Calculated properties

Within PBE0-D3(BJ)/SMD//B3LYP-D4 with no outer waters, the aqueous equilibrium [Zn(H2O)6]²⁺ + C6H12NO4⁻ ⇌ [Zn(C6H12NO4)(H2O)2]⁺ + 4 H2O (ligand, in any protonation state: bicinate) (remark: the same calculation in ωB97M-V/SMD missed its lab check; the method's mean absolute error on like measurements is 10.0 log units) is found to have a log K for binding at 25 °C of 17.0.